MgTe(11-20) [P6_3mc]/Gd3GaO6(110) [Cmc2_1] | r2SCAN+rVV10 | work per unit area to separate the interface into two free surfaces: 0.904 J/m2 | shortest interatomic distance across the interface: 1.95 Å | interface dipole barrier: 1.72 eV
In0.0625Al0.3125Ga0.625N/GaN interface grown on GaN(0001) | HSE06+SOC | conduction band offset (GaN relative to In0.0625Al0.3125Ga0.625N): -0.165 eV | calculated band gap Eg of In0.0625Al0.3125Ga0.625N: 3.47 eV | calculated band gap Eg of GaN: 3.22 eV
yttrium hafnate pyrochlore | DFT (r2SCAN) | density: 7.51 g/cm^3 | formation energy ΔEcp relative to the most competing phases: 34 meV atom⁻¹ | cohesive energy of the solid: 7.55 eV per atom
Fm-3m CaS(100) on Fm-3m Na2O(111) | r2SCAN+rVV10 with HSE06 band edges | valence band offset (CaS relative to Na2O): 0.463 eV | conduction band offset (CaS relative to Na2O): 0.266 eV
amorphous ZrO2–Lu3Zr interface | DFT (r2SCAN) (remark: a learned potential made the glass) | vacuum WF of the gate electrode with the dielectric removed: 3.17 eV | work per unit area to separate the interface without relaxation: 4.80 J/m2
AlAs0.3125Sb0.6875/Al0.5Ga0.5As0.3125Sb0.6875 interface grown on GaSb(001) | HSE06+SOC | conduction band offset (Al0.5Ga0.5As0.3125Sb0.6875 relative to AlAs0.3125Sb0.6875): -0.110 eV | valence band offset (AlAs0.3125Sb0.6875 relative to Al0.5Ga0.5As0.3125Sb0.6875): -0.234 eV | calculated band gap Eg of AlAs0.3125Sb0.6875: 1.37 eV | calculated band gap Eg of Al0.5Ga0.5As0.3125Sb0.6875: 1.02 eV
Ru/InAlAs2(001) metal-semiconductor junction | DFT (r2SCAN) | interfacial energy per unit area (γ_int): 0.983 J/m2
MgGeN2(010) [Pna2_1]/ZnS(110) [F-43m], lattice match 2 | r2SCAN+rVV10 | work per unit area to separate the interface into two free surfaces: 0.689 J/m2 | shortest interatomic distance across the interface: 2.09 Å | interface dipole barrier: -1.16 eV